First-principles data

We ran DFT-PBE on Ta2NbTiSi8 in C222, No. 21 (1/1 SL) and found that its computed band-gap energy is 0.0 eV.

When NbTaY2O8 in P-1, No. 2 (2/2 SL) is calculated with MACE-MPA-0 (machine-learned potential), the ΔE_f is -3.3 eV/atom.